DFT results

[r2SCAN+rVV10] NiMg11Sr (C2/m, no. 12): average DOS within approximately ±0.4 eV of the Fermi level = 0.514 states/eV per atom
[HSE06+D3(BJ)] TiTe (P4/nmm), neutral Ti interstitial, 32-atom cell: average DOS within approximately ±0.4 eV of the Fermi level = 0.510 states/eV per atom
[GGA-PBEsol] Rh2FeSe4 (P-1, no. 2): average DOS within approximately ±0.4 eV of the Fermi level = 0.631 states/eV per atom, maximum local spin moment = 1.427 μB
[rev-vdW-DF2] BiPd2Te3 (P-3m1, no. 164): average DOS within approximately ±0.4 eV of the Fermi level = 0.494 states/eV per atom